Simulation summary

[r2SCAN] Nb6C5/diamond(110) stack: interfacial energy γ = 5.08 J/m2
[r2SCAN] PdBi2/silicon(100) stack: interfacial energy γ = 0.52 J/m2
[r²SCAN with hybrid band edges] a-Pr0.6Ti0.4O1.03N0.44/gallium nitride (remark: a learned potential made the glass; 4f levels left out): valence band lineup (semiconductor measured from the insulator) = -0.253 eV
[r2SCAN] a-Mg0.7Ga0.3O1.15/3C-SiC (remark: a learned potential made the glass; this method failed its lab check): dielectric film density = 3.673 g/cm3, relative permittivity of the insulating film at optical frequencies = 3.050